DFT results

A sheet of BiSbTe3 (R3m) (2 layers) was studied in r2SCAN+D4 (remark: doubtful), where its ionization potential (IP) equals 4.94 eV. a (112̄0)-oriented Mg₂CdZnO₄ surface (R3m) (4.7 Å thick film) was studied in PBE, where its ionization potential (IP) equals 5.28 eV. A 2D sheet of CdI2-type MgBr₂ (P3̄m1) (3 monolayers) was studied in PBE+D3(BJ), where its ionization potential (IP) equals 7.31 eV. a (110)-oriented InSb surface (14.1 Å thick film) was studied in PBEsol, where its ionization potential (IP) equals 4.46 eV. In the lab, it shows an ionisation energy of 4.77 eV (single crystal, (110) face, 300 K, p-type, 5e14 cm-3, photoelectric emission). Within PW91, the (100) surface of HfTiO4 (C2/m) (10.0 Å film) is found to have an ionization potential (IP) of 6.06 eV. Within HSE06, the (100) surface of TiSiO4 (Cmmm) (12.6 Å film) is found to have an ionization potential (IP) of 8.71 eV. Within HSE06, a 2D sheet of InGaS₂ (R3m) (1 monolayer) (remark: doubtful) is found to have an ionization potential (IP) of 6.80 eV. a (100)-oriented polar orthorhombic HfO₂ surface (Pca2₁) (7.9 Å thick film) was studied in rev-vdW-DF2, where its ionization potential (IP) equals 7.31 eV.